Computed values

When Sr₄PI₅ (space group C2/m, monoclinic) is calculated with DFT-r2SCAN, the cell volume per atom is 42 Å³/atom. When wurtzite-derived magnesium germanium nitride is calculated with DFT-r2SCAN, the cell volume per atom is 12 Å³/atom.